First-principles data

We ran HSE06 hybrid DFT on PbMn₁₃SeS₁₃ (P1) and found that its energy above competing phases is 80 meV/atom.